Formula, Case, Functional, Kinetic energy of the fragment of 1 Ru and 1 Cl along the normal (at 153.76 fs) [eV], Kinetic energy of the fragment of 1 Ru and 1 Cl along the normal (at 198.42 fs) [eV], Kinetic energy of the fragment of 1 Ru and 1 Cl along the normal (at 256.47 fs) [eV]
"initially bare Ru(0001), then modified (added Cl: 5.3 per nm²)", "recoil ejection of RuCl from the surface, kick along the outward normal to the group fragment of 1 Ru and 1 Cl as a whole with ligands that it shared with its neighbours, which has 9 Ru-Ru and 2 Cl-Ru bonds to the surface and whose Ru lies 1.96 Å below the highest atom, 0.76 nm² cell at 0 K, one trajectory after a recoil of 9.321 eV", r2SCAN molecular dynamics, 1.08, 0.64, 0.39